PBEsol predicts that monoclinic ordered BeCdSe0.5Te1.5 [C2, no. 5] has a bulk elastic modulus of 53 GPa.

PBE predicts that rhombohedral ordered MgGe0.5Si0.5O3 [R3, no. 146] has a bulk elastic modulus of 175 GPa.

GFN1-xTB (tight binding) predicts that MoSSe [P63mc] (remark: doubtful: it relaxed to a cell whose proportions differ from the given one's by over 8%) has a bulk elastic modulus of 49 GPa.

MACE-MPA-0 (machine-learned potential) predicts that tetragonal CoMnBa2O6 [P4/mmm, no. 123] has a bulk elastic modulus of 82 GPa.

MS2 gives cubic PbGe [F-43m, no. 216] (in the unit cell of PbSn) a bulk elastic modulus of 17 GPa.

r2SCAN predicts that ZnSiN2 [R3m] has a bulk elastic modulus of 189 GPa.

PET-OMat-S (machine-learned potential) predicts that trigonal Al2GaP2Sb [P3m1, no. 156] has a bulk elastic modulus of 63 GPa.

PET-OMAD-S (machine-learned potential) gives trigonal MgCd2S2Se [P3m1, no. 156] a bulk elastic modulus of 55 GPa.

PBE gives ZrCuPb2 [P4/nmm] a bulk elastic modulus of 77 GPa.

PBEsol gives trigonal InScYN3 [P3m1, no. 156] a bulk elastic modulus of 185 GPa.

MACE-MPA-0 (machine-learned potential) predicts that Y2TaNbO8 [C2] has a bulk elastic modulus of 141 GPa.

EAM (force field) predicts that tetragonal Co6MoTa [P4/mmm, no. 123] has a bulk elastic modulus of 186 GPa.

MACE-MPA-0 (machine-learned potential) gives trigonal ordered Hg0.25Zn0.75O [P3m1, no. 156] a bulk elastic modulus of 108 GPa.

MACE-MPA-0 (machine-learned potential) gives triclinic ordered Sn0.25Si0.75O2 [P1, no. 1] a bulk elastic modulus of 31 GPa.

MACE-MPA-0 (machine-learned potential) predicts that TiIr2NbO8 [Cmmm] has a bulk elastic modulus of 222 GPa.

PET-OMat-S (machine-learned potential) gives cubic BaCsI3 [Pm-3m, no. 221] a bulk elastic modulus of 11 GPa.